LaK2RbBr6 in R3, No. 146, V_La[0], 40-atom host supercell, chemical potentials taken from the elemental phases / MS1 (remark: doubtful: it includes the strain energy of another functional's geometry) / ΔE<sub>f</sub> 11.2 eV
Ga4AlSb5 in Cm, neutral Sb vacancy (site 4 of 5), 30-atom cell, from the pure elements / WC (remark: doubtful: it includes the strain energy of another functional's geometry) / ΔE<sub>f</sub> 2.6 eV
tetragonal Sr<sub>2</sub>Cu<sub>4</sub>GeAs<sub>3</sub> in P-4m2, No. 115, neutral v<sub>As</sub> defect (5-fold site), 30-atom cell, chemical potentials of the pure elements / MACE-MPA-0 (machine-learned potential) / ΔE<sub>f</sub> 2.5 eV
SrRhGa6 in P4/mmm, neutral Ga vacancy (9-fold site), 32-atom cell, from the pure elements / r2SCAN / ΔE<sub>f</sub> 1.7 eV
monoclinic KPO<sub>2</sub>H<sub>2</sub> in C2/c, No. 15, neutral v<sub>O</sub> defect, 24-atom cell, chemical potentials of the pure elements / HSE06 / ΔE<sub>f</sub> 4.2 eV
tetragonal Ba<sub>4</sub>CaF<sub>10</sub> in I4/m, No. 87, neutral v<sub>F</sub> defect (7-fold site), 30-atom cell, chemical potentials of the pure elements / PBEsol / ΔE<sub>f</sub> 6.4 eV
hexagonal Mg<sub>3</sub>Pt<sub>3</sub>Al<sub>2</sub> in P6<sub>3</sub>/mcm, No. 193, neutral Mg<sub>Pt</sub> defect, 32-atom cell, chemical potentials of the pure elements / r2SCAN / ΔE<sub>f</sub> 2.0 eV
monoclinic NbW<sub>3</sub>Se<sub>6</sub>Te<sub>2</sub> in Pm, No. 6, neutral v<sub>W</sub> defect (site 3 of 3), 24-atom cell, chemical potentials of the pure elements / r2SCAN+rVV10 / ΔE<sub>f</sub> 3.7 eV
Hf2SiAsTe2, neutral Hf-on-Te antisite in a sheet, 54-atom cell, from the pure elements / TM (remark: doubtful: it includes the strain energy of another functional's geometry) / ΔE<sub>f</sub> 5.2 eV
LiLa2ReO6 in P21/c, neutral Re vacancy, 40-atom cell, from the pure elements / PBEsol / ΔE<sub>f</sub> 1.5 eV
tetragonal AgNi<sub>5</sub>Te<sub>8</sub> in I-4m2, No. 119, neutral v<sub>Ni</sub> defect (6-fold site), 28-atom cell, chemical potentials of the pure elements / LDA / ΔE<sub>f</sub> 1.1 eV
LaPt4Zn in F-43m, neutral La vacancy, 24-atom cell, from the pure elements / PBEsol / ΔE<sub>f</sub> 4.3 eV
orthorhombic CsPbCl3 in Pnma, neutral Cl vacancy (site 2 of 2), 40-atom cell, from the pure elements / PET-MAD-S 1.6+D3(BJ) (machine-learned potential) / ΔE<sub>f</sub> 3.7 eV
monoclinic Pb<sub>4</sub>Sn<sub>3</sub>S<sub>5</sub>Se<sub>2</sub> in Cm, No. 8, neutral Pb<sub>Sn</sub> defect (site 3 of 3), 42-atom cell, chemical potentials of the pure elements / PET-MAD-S 1.6 (machine-learned potential) / ΔE<sub>f</sub> -0.6 eV
orthorhombic Ti<sub>2</sub>RuPt<sub>5</sub> in Pbam, No. 55, neutral v<sub>Pt</sub> defect (site 3 of 3), 32-atom cell, chemical potentials of the pure elements / PBEsol / ΔE<sub>f</sub> 2.6 eV
Sb2SSeTe, neutral V_S center (site 1 of 2) in a sheet, 20-atom host supercell, chemical potentials taken from the elemental phases / PBEsol / ΔE<sub>f</sub> 1.7 eV